Q: What does r²SCAN give for an ordered alloy with titanium at a site fraction x = 1/16 on the germanium sublattice of Ge [Fd-3m, no. 227] (neutral Ge15Ti supercell, space group F-43m, (111)[11-2] shear, all other stress components relaxed)?
A: The volumetric strain at a shear strain of 21% is -1.0 %, the volumetric strain at a shear strain of 24.5% is -1.6 % and the volumetric strain at a shear strain of 26.2% is -2.0 %.

Task: estimate the RPBE//rev-vdW-DF2 result for CH3C(CH3)OH(a) → CH3C(CH2)OH(a) + H(a) on the W(110) facet.
Answer: E_TS − E_IS, with the adsorbed reactant as initial state 0.55 eV

Q: What does HSE06 ΔSCF on r2SCAN+rVV10 geometries give for a surface Hf atom (bonded to 6 O, and to O of the adsorbate; 3.0 Å below the adsorbate-free surface's top heavy atom) beside the adsorbed product of the step O-Hf(C5H5)(NMe2)2* + H2O → O-Hf(C5H5)(NMe2)(OH)* + HNMe2 (earlier: HfCp(NMe2)3 binds at O-H and loses NMe2 as HNMe2) on am-HfO2 with a surface OH concentration of 6.7 per nm² (coverage 0.84 × 10¹⁴ cm⁻²) (remark: its lab check passed, but had no case like this; one small patch, and a learned potential made the glass; the product may have lower forms; less sure for a transition metal in a compound)?
A: The hafnium 4f7/2 core-electron binding energy shift (ΔCEBE) from the same level in the substrate is 0.54 eV.

Q: What does BEEF-vdW on rev-vdW-DF2 geometries give for an ordered monolayer of the carboxylic acid C11H5F17O2 (R-COOH → RCOO* + ½ H2, R = 1H,1H,2H,2H-perfluorodecyl) on (0001) face of bare titanium (surface density 3.37 molecules per nm², 1 in each cell) (remark: not checked against measurements; r2SCAN+rVV10's magnetism here may be an artefact)?
A: The Φ_bare is 4.53 eV.

Q: What does ωB97X-D3(BJ) give for the reactant complex of the gas-phase protolysis Sc(Me-amd)Cp2 + N2H4 → Sc(Me-amd)(NH2NH)Cp + CpH (singlet; Me-amd: N,N'-dimethylacetamidinate)?
A: The S − S(separated reactants) at 298 K and 1 bar is -192.1 J/(mol K) and the overall charge on the first reactant's atoms by Hirshfeld (stockholder) partitioning is -0.18 e.

Q: What does PBEsol on HSE06 geometries give for a magnesium–hydrogen defect pair (Mg_{B}–H_{i}) in BN [F-43m, no. 216] (charge -1, spin 1/2, about C3v symmetry, nucleus: Mg with 1 H at 1.67 Å and 4 N at 1.80 to 1.85 Å, part of the defect, 1.67 Å from the atom with the most spin) (remark: this charge is never the stable one; the isotropic part lacks core polarization)?
A: The A_iso(²⁵Mg) is 0.16 MHz and the ²⁵Mg axial hyperfine parameter b (A∥ = a + 2b) is -1.34 MHz.

Q: What does optB88-vdW on rev-vdW-DF2 geometries give for an ordered monolayer of the carboxylic acid C9H18O2 (R-COOH → RCOO* + ½ H2, R = octyl) on bare Ir(111) (4.49 molecules per nm², 2 per cell) (remark: this kind of calculation missed its lab check; such changes were mostly too negative; noisy by about 0.05 eV)?
A: The work function shift ΔΦ on coating is -2.12 eV.

Q: What does r2SCAN+rVV10 give for the SnS-type SnSiSeTe monolayer with an upper Si–Se sublayer and a lower Sn–Te sublayer (second-lowest form kept from a search in a 2×2 cell, on the polar form's lattice, space group P1) (remark: not checked against measurements; only roughly relaxed, and may have returned to the polar or another known form)?
A: The magnitude of the vacuum-level offset between its two sides is 0.55 V and the geometric thickness (between the outermost planes of atomic centers) is 3.54 angstrom.

Q: What does rev-vdW-DF2 give for a 5-atom Nb cluster on hydroxylated α-Al2O3(0001), with 15.3 bridging OH per nm² (lowest-lying isomer found, unreacted with the support) (remark: the same calculation in r2SCAN+rVV10 missed its lab check; rests on an intact structure that is metastable against reacting with the surface)?
A: The per-atom dissociation energy of the supported cluster into isolated adatoms is 3.25 eV, the formation energy per atom with respect to bulk metal is 2.61 eV and the ΔE of fission into supported clusters of size 3 and 2 is 4.93 eV.

Task: estimate the rev-vdW-DF2 result for solid Os(C5Me5)(C6H9O) (C6H9O has SMILES C=C(C)C=C(C)[O-]) (molecular crystal, s.g. P212121, 4 f.u. per primitive cell, hypothetical, ruthenium-analogue packing).
Answer: crystal density 1.927 g/cc, min(a, b, c) 10.433 angstrom, intermediate lattice parameter 11.038 angstrom and longest lattice parameter 12.648 angstrom

Q: What does r2SCAN+rVV10 give for the band of the Si-O stretch of OH bonded to Hf and Si (one mode per cell) at the reacting site before the step O-HfI3* + NH3 → O-HfI2(NH2)* + HI (earlier: HfI4 binds at O-H and loses I as HI) on low-cristobalite SiO2(101) (single-silanol coverage: 4.9 nm⁻²) (1.6 nm² supercell) (remark: such values missed their lab check in r2SCAN+rVV10; less sure, as it couples to atoms that were held)?
A: The harmonic frequency ω is 817 1/cm and the harmonic frequency with H replaced by D is 803 1/cm.

Q: What does r2SCAN+rVV10 give for the reaction Al(OH)* + 2 F* → AlF2(OH)(g) at the added Al atom (originally bonded to 5 F) on α-AlF3(01-12) with a single AlF3 ad-unit (surface unit cell of 1.92 nm²) (remark: not checked against measurements)?
A: The ΔE_des of the etch product is 3.88 eV.

Task: estimate the r2SCAN+rVV10 result for cubic (zinc blende) Al0.75Sc0.25N with 4.17% cation substitution by Ca and 4.17% anion substitution by O (σ = 0, single SQS configuration, Al34Sc12Ca2N46O2).
Answer: effective coordination number of N 3.8, mean bond length around N 1.939 angstrom, effective coordination number of O 3.3 and mean bond length around O 1.916 angstrom

Q: What does LAK on r2SCAN geometries give for an In atom (with a share of the trapped electrons; neighbours O at 2.14, 2.18, 2.21 and 2.33 Å; nearest metal In at 2.94 Å; 1.91 Å from the defect) at an O vacancy (charge 0; the missing O was bonded to 2 In and 1 Zn; nearest metals In at 1.5 Å, In at 1.9 Å, Zn at 2.1 Å, Zn at 3.6 Å and In at 3.6 Å) in amorphous In-Zn-O with In:Zn = 2:1 (remark: such values missed their lab check, which had only other elements; a learned potential made the glass; includes a lasting rearrangement of the glass)?
A: The QCC C_Q for In-115 is -280 MHz and the quadrupolar asymmetry parameter η_Q is 0.18.

Task: estimate the r2SCAN ΔSCF result for an O atom (neighbours In at 2.06 Å (which has 5 O), In at 2.06 Å (5 O), In at 2.11 Å (6 O); 2.77 Å from the defect) at an O vacancy (charge 0; the missing O was bonded to 3 In and 1 Ga; nearest metals Ga at 1.5 Å, In at 2.0 Å, In at 2.4 Å, In at 2.5 Å and Ga at 3.5 Å) in amorphous In-Ga oxide (In:Ga = 1:1) (remark: not checked against measurements; a learned potential made the glass).
Answer: ΔE_B(O 1s) with respect to the pristine-film O average -0.29 eV

Task: estimate the RPBE//r2SCAN+rVV10 result for a rearranged form of bare monoclinic ZrO2(001), after replacing 0.9 O per nm² by 2 Cl each (1.07 nm² cell).
Answer: change in vacuum level on surface modification, aligned to the potential in the slab interior 0.32 eV

Q: What does GGA-PBEsol give for wurtzite-type AlN with gallium substituted on 4.17% and yttrium on 4.17% of the cation sites (0 GPa, one Al44Ga2Y2N48 quasirandom supercell, lowest of the unconstrained ferroelectric switching paths found, 48 formula units) (remark: not checked against measurements)?
A: The barrier height for polarization switching is 83.9 meV per formula unit.

Q: What does RPBE//rev-vdW-DF2 give for the reaction Mo(CH2CHCH2)Cp(CO)2* + O* → Mo(CH2CHCH2)Cp(CO)* + CO2* on Mo(110) precovered with 4.6 O per nm² (1.75 nm² surface supercell) (remark: the barrier may be too high, as the path starts above the reactants' lowest state)?
A: The ΔE‡ from the separately adsorbed reactants is 2.61 eV.

Q: What does HSE06 ΔSCF on r2SCAN geometries give for an O atom (neighbours Ga at 1.83 Å (which has 4 O), Zn at 2.07 Å (5 O), In at 2.20 Å (6 O), Ga at 2.32 Å (5 O); 2.97 Å from the defect) at interstitial H (charge -1; as H on metal; nearest metals Ga at 1.6 Å, Ga at 2.9 Å, In at 3.0 Å, Zn at 3.5 Å and Ga at 3.5 Å) in a-In–Ga–Zn–O with cation ratio In:Ga:Zn = 3:2:1 (remark: not checked against measurements; a learned potential made the glass; usually not the lowest form at this charge; without the cell's charged background, about 0.2 eV higher per unit of positive charge)?
A: The ΔE_B(O 1s) with respect to the pristine-film O average is -0.19 eV.

Task: estimate the HSE result for molybdenum at the aluminum position (MoAl) in wurtzite AlN (charge +2, spin 1/2, about Cs symmetry, nucleus: Mo with 4 N at 1.88 to 1.95 Å, part of the defect and with the most spin).
Answer: atomic spin population (Voronoi partitioning) 0.762 electrons, s-projected spin magnetization within the atom's PAW sphere 0.004 electrons, site-projected net spin of p character (PAW sphere) -0.003 electrons and d-projected spin magnetization within the atom's PAW sphere 0.700 electrons

Q: What does PBEsol on r2SCAN geometries give for solute Ga atoms in ZrSi2 [Cmcm, no. 63] (chemical potentials bounded by the elemental phases or spontaneous vacancy formation, competing compounds not considered) (remark: not checked against measurements)?
A: The Zr-rich equilibrium activation enthalpy of interstitial diffusion, with its most stable site as the zero of energy is 4.95 eV and the Si-rich equilibrium activation enthalpy of interstitial diffusion, with its most stable site as the zero of energy is 3.81 eV.

Task: estimate the PBE0-D3(BJ)/SMD//B3LYP-D4 with 12 explicit outer waters result for the aqueous half-reaction [TiOCl2(H2O)3] + e⁻ ⇌ [TiCl2(OH)2(H2O)2]⁻ (remark: the method's mean absolute error on like measurements is 0.19 V).
Answer: standard reduction potential vs. SHE -0.36 V

Q: What does HSE06 on r2SCAN geometries give for an O atom (bonded to 2 In and 1 Ga; to 1 In and 2 Ga without the defect; 1.75 Å from the defect) at an O vacancy (charge +2; the missing O was bonded to 1 In and 2 Ga; nearest metals In at 2.1 Å, Ga at 2.2 Å, Ga at 2.4 Å, Ga at 3.0 Å and Ga at 3.7 Å) in amorphous In-Ga-O with In:Ga = 1:2 (remark: such values missed their lab check; a learned potential made the glass; includes a lasting rearrangement of the glass)?
A: The C_Q(¹⁷O) is 5.40 MHz.

Task: estimate the PBEsol on r2SCAN geometries result for antimony at an interstitial site (Sb_{i}) in ZrC [Fm-3m, no. 225] (remark: not checked against measurements; it pushes an atom of C off its site).
Answer: E_sol(Sb) vs. bulk Sb 8.24 eV

Q: What does PBEsol at r2SCAN's lattice give for B on Ga's site next to Mg on Ga's site in zinc-blende GaAs [F-43m] (charge -1, Cs symmetry, local vibrational mode: the 2nd highest of 6)?
A: The harmonic wavenumber for a supercell of 64 lattice sites with single-k-point sampling is 506 1/cm.

Task: estimate the r2SCAN with semicore states result for a Ga atom (bonded to 4 O at 1.83 to 1.88 Å) (the lower in coupling of 2 such) in amorphous Ga-Zn-O with Ga:Zn = 1:1 (sample 8, generated by quenching, no defect introduced) (remark: such values missed their lab check; a learned potential made the glass).
Answer: ⁷¹Ga quadrupolar coupling constant C_Q -8.7 MHz

Task: estimate the r2SCAN ΔSCF result for an arsenic–hydrogen defect pair (As_{B}–H_{i}) in cubic BAs [F-43m, no. 216] (charge -1, atom: As with 3 B at 2.03 to 2.05 Å and 1 As at 2.59 Å, bonded to the defect's own As) (remark: such values missed their lab check; one k-point can split like atoms by about 0.3 eV; less sure, as charge may have moved towards the hole).
Answer: As 3d core-level shift relative to the perfect crystal -1.23 eV and final-state relaxation contribution to the As 3d BE shift from the perfect-lattice value -0.31 eV

Task: estimate the GGA-PBEsol result for the Co cluster of 3 atoms on β-Si3N4(10-10) carrying 4.5 NH2/nm² and 4.5 NH/nm² (before reaction with the surface) (remark: the same calculation in r2SCAN+rVV10 missed its lab check; may include a change of the surface itself; an atom lies within the surface; the flat form isn't level).
Answer: heaped or upright minus flat-lying energy difference 0.19 eV

Task: estimate the DD-r2SCAN result for a magnesium–nitrogen defect pair (MgIn–NO) in bixbyite In2O3 [Ia-3, no. 206] (lowest formation energy configuration for each q) (remark: not checked against measurements).
Answer: V_rel (q = +2, E_F = VBM) 4.1 Å³ and ΔV_rel (q = +2, E_F = E_C) 15.5 Å³

Q: What does rev-vdW-DF2//r2SCAN+rVV10 give for the reaction Ga(CH3)3(g) → Ga(CH3)2* + CH3* (dissociative adsorption; Ga(CH3)2 goes to the N atom and CH3 to the Ga atom) at two bonded surface atoms (bare Ga and bare N) on clean GaN(10-10), with one Sc atom in the nearest like top site that isn't bonded to the site (1.32 nm² cell) (remark: not checked against measurements)?
A: The binding energy before reaction (negative if bound) is -1.70 eV and the energy change on going from the separated reactants to the product is -2.26 eV.

Q: What does GGA-PBEsol give for Sc- and Mo-codoped o-HfO2 (Pca2₁), Sc at 12.5% and Mo at 6.25% of the cation sublattice (σ = 0, single SQS configuration, Hf26Sc4Mo2O64) (remark: not checked against measurements)?
A: The lattice parameter a is 5.233 angstrom, the b-axis lattice constant is 5.004 angstrom and the unit-cell dimension along the c axis is 5.033 angstrom.

Task: estimate the rev-vdW-DF2 result for loss of SiH3 from adsorbed SiH3N(CH3)2, giving N(CH3)2* and SiH3*, on Si-terminated CoSi2(111) already carrying 1.8 PF3 per nm² (1.12 nm² surface supercell) (remark: this method missed its lab check on clean surfaces' barriers; a lower path may have been missed; any barrier to entering the layer is left out).
Answer: E_TS − E(gas-phase reactant) -0.49 eV